First-principles data

r2SCAN+rVV10 run on a free-standing (111) film of 2 cation layers cut from monoclinic (P21/c) HfO2, with 4 H2O taken up on each face per 49 Å² cell (remark: not checked against measurements) finished: average bond length of 3-fold coordinated surface O = 2.10 Å, ⟨q_Bader⟩ of surface O_3c = -1.31 e, average bond length of 4-fold coordinated surface O = 2.18 Å, ⟨q_Bader⟩ of surface O_4c = -1.34 e, average bond length of surface OH bonded to 1 metal atom = 2.11 Å, mean Bader charge of surface μ_1-OH = -0.69 e
r2SCAN+rVV10 run on freestanding ZrO2 membrane with (111) faces and 3 cation layers, derived from the polar oIII polymorph (Pca2_1), polar axis [001], F-substituted surfaces, 4 O per 46 Å² on each face exchanged for 2 F apiece (remark: not checked against measurements; it may have no barrier to the lower form; only metastable) finished: avg. O bond length (O CN = 3, positive polar face) = 2.07 Å, average Bader charge of O_3c on the P+ surface = -1.26 e, avg. O bond length (O CN = 4, positive polar face) = 2.21 Å, average Bader charge of O_4c on the P+ surface = -1.34 e
r2SCAN+rVV10 run on a free-standing (101) film of 2 cation layers cut from tetragonal (P42/nmc) Hf0.5Zr0.5O2, indexed on a 3.6 × 3.6 × 5.2 Å cell, Hf and Zr in alternate planes, bare (remark: not checked against measurements) finished: ⟨dM–O⟩ for μ_3-O at the higher-E_vac surface = 2.22 Å, average Bader charge of O bonded to 3 cations at the surface with the higher vacuum level = -1.35 e, ⟨dM–O⟩ for μ_4-O at the higher-E_vac surface = 2.18 Å, average Bader charge of O bonded to 4 cations at the surface with the higher vacuum level = -1.32 e